First-principles data

| compound | system | functional | remark | result |
|---|---|---|---|---|
| amorphous SiO2 with 4.1 OH per nm² | dimethylbis(methylcyclopentadienyl)hafnium adsorbed on a full inhibitor layer of (dimethylamino)trimethylsilane (bound by SiMe3(NMe2) + H* → SiC3H9* + C2H7N; 2.8 per nm²), 1.45 nm² cell | optB88-vdW//r²SCAN+rVV10 | not checked against measurements; one patch of a glass that a learned potential made; the slab has a lower form | molecular adsorption energy (negative if bound) -0.88 eV |
| vacuum-separated ZrO2 (010) slab containing 3 cation layers and constructed from the monoclinic structure (space group P21/c) | bare | one-shot HSE06 on r²SCAN+rVV10 orbitals and geometries | this method missed its lab check; it may have no barrier to the lower form; only metastable; the k-mesh can miss a band edge | ionisation energy (from the bulk band edge, mean of both faces) 8.89 eV |
| aqueous cleavage of the B-N bond of B(NH2)(OH)-NHB(NH2)2 (a cluster model of boron nitride) by acid hydrolysis with H3O⁺ | 3 further explicit waters, etchant at 1 mol/L, associative path | ωB97M-V/SMD//B3LYP-D4 | this method missed its lab check | electronic energy of the third intermediate relative to the separated reactants (adduct) -129.1 kJ/mol; electronic energy of the fourth transition state relative to the separated reactants (B-N breaks) -90.1 kJ/mol; electronic energy of the product complex relative to the separated reactants -107.4 kJ/mol |
| lone Pd adatom on a single pseudomorphic Pd layer supported on Cu(111) | - | RPBE | not checked against measurements; the adatom is metastable, as it's lower once it enters or rearranges the surface; the added element's arrangement is assumed | hopping diffusion barrier in the easiest direction 0.056 eV |